According to r2SCAN on HSE06 geometries, Zr_Al-Va_Al in aluminum nitride (charge +1, spin 3/2, about Cs symmetry, nucleus: Al with 4 N at 1.87 to 1.88 Å, 1.87 Å from the atom with the most spin, mean of 2 alike) (remark: the ground state is unsure; the sign means little, as η is near 1) has a quadrupole coupling eQVzz/h of ²⁷Al of -2.41 MHz.

At the HSE06 level, Hf on Al's site next to N on O's site in α-Al2O3 (R-3c) (charge -1, spin 1/2, about C1 symmetry, nucleus: Al with 6 O at 1.85 to 2.00 Å, 3.46 Å from the atom with the most spin) shows a quadrupole coupling eQVzz/h of ²⁷Al of -6.13 MHz, a field-gradient asymmetry η of 0.34, a net spin on the atom (in its Voronoi cell) of 0.005 electrons, a net s spin on the atom (in its PAW sphere) of 0.002 electrons, a net p spin on the atom (in its PAW sphere) of 0.002 electrons and a net d spin on the atom (in its PAW sphere) of 0.001 electrons.